Calculated properties

## diamond cubic elemental silicon [Fd-3m, cubic], substitutional Cd (CdSi), charge 0, spin 1, about C3v symmetry, nucleus: Si with 4 Si at 2.35 to 2.36 Å, 3.71 Å from the atom with the most spin, mean of 3 alike
r²SCAN on HSE06 geometries results
remark: the ground state is unsure
∫(ρ↑ − ρ↓) dV over the atom's Voronoi cell: 0.024 electrons